Calculated properties

The reaction O-Ga(NMe2)2* + H2O → O-Ga(NMe2)(OH)* + HNMe2 (co-reactant's ligand exchange; following O-H* + Ga(NMe2)3 → O-Ga(NMe2)2* + HNMe2; the grafted Ga is bonded to one O and one OH of the surface) on α-cristobalite SiO2(101) at a hydroxyl coverage of 4.9 nm⁻² (one OH per silanol Si) (1.63 nm² surface cell) was studied in r2SCAN+rVV10 (remark: this method missed its lab check on barriers; a barrierless path may exist), where its barrier height ΔE‡ referenced to the adsorbed reactant state equals 0.26 eV, its energy of the transition state with respect to the infinitely separated reactants equals -0.70 eV, its backward activation energy from the adsorbed product complex equals 0.71 eV and its overall energy barrier including desorption (largest rise from any state to a subsequent one) equals 1.26 eV.
Within rev-vdW-DF2, the reaction HCOOH* → HCO* + OH* on Ru(0001) precovered with 1.9 (MeCp) per nm² (1.59 nm² surface supercell) (remark: not checked against measurements; an adsorbed state may be short-lived) is found to have a reaction energy with each species adsorbed separately of -0.63 eV.